Formula	Space group	Case	Method	Remark	Net moment [μB/atom]
intermetallic FePt2Ga(100) slab	No. 139	7.8 Å thick layer	r²SCAN	-	0.92
intermetallic TiFe2Ga(110) slab	No. 225	8.1 Å thick layer	GGA-PBEsol	doubtful	0.43
YFeF6 (yttrium iron fluoride)	No. 225	(001) face, 4.1 Å thick layer	TASK	-	0.62
Ca2Cr3O8	C2/m	(110) surface, 15.3 Å film	r²SCAN	-	0.46
NaLiMnI2Br2	C2	-	LDA	-	0.71
TiMnSb	Pnma	(100) surface, 13.4 Å film	GGA-PBEsol	doubtful	0.51
ScCoGe (scandium cobalt germanide)	-	(10-10)-oriented slab, thickness: approx. 11 Å, indexing: ordered cell, substitution: Hf for outermost Sc	GGA-PBEsol	doubtful	0.05
intermetallic FeZn(110) slab	No. 123	7.1 Å thick layer	GGA-PBEsol	-	1.13